Computed values

compound	symmetry	method	transport spin polarization [%]	ħω_p (minimum over directions) [eV]	largest principal plasma frequency [eV]	resistivity–mean free path product [10⁻¹⁶ Ω m²]	resistivity–mean free path product along the most favorable axis [10⁻¹⁶ Ω m²]	resistivity–mean free path product along the least favorable axis [10⁻¹⁶ Ω m²]
orthorhombic MnMo2B4	Immm, #71	r2SCAN	0.0	2.73	4.25	15.5	9.9	23.6
tetragonal Fe2Mn2N	P4/mmm, #123	r2SCAN	1	3.45	3.90	14.2	13.6	15.5
cubic AgNi3N	Pm-3m, #221	r2SCAN	2	3.62	3.62	12.0	12.0	12.0
CaNi2Pt3	P6/mmm	r2SCAN	0.0	3.15	3.97	15.4	14.0	19.0